| Crystal | System | Functional | Remark | Transition level below conduction band (0/-2) [eV] |
|---|---|---|---|---|
| low-density amorphous InGaZnO₄ (mass density 4.75 g/cm³) containing an O_i defect | at a site where it rests at charge 0 as a peroxide ion, with O bonded to Zn at 1.95 Å, In at 2.15 Å, and O bonded to Zn at 2.12 Å, In at 2.29 Å, In at 2.31 Å | HSE06 hybrid DFT | a learned potential made the glass; not checked against measurements, and a related check on crystals missed; the RPA puts such levels lower in energy; one site in one model | 1.06 |